Simulation summary

DFT-HSE06 predicts that oxygen vacancy (V_O) close to the interface between amorphous SiO<sub>2</sub> and amorphous InGaZnO<sub>4</sub> (2.2 Å from interface 1 on the amorphous InGaZnO<sub>4</sub> side) (remark: one site in one model; the glass itself may hold the carrier; a lower structure may be missing; this method missed its lab check) has a transition level above valence band of amorphous InGaZnO4 (+2/0) of 2.57 eV.